DFT results

Crystal & Symmetry & Method & Result \\
\hline
Co3 Fe13 & P4/mmm & r2SCAN+DMFT at 600 K with a fixed double counting, paramagnetic & paramagnet's gap by DMFT 0.0 eV; largest instantaneous local moment along one axis by DMFT 2.44 μB; paramagnet's largest lasting local moment along one axis by DMFT 2.00 μB \\
Ge3 Y5(11$\bar{2}$2) surface & P6$_{3}$/mcm & DFT-r2SCAN & surface energy 1.2 J/m2 \\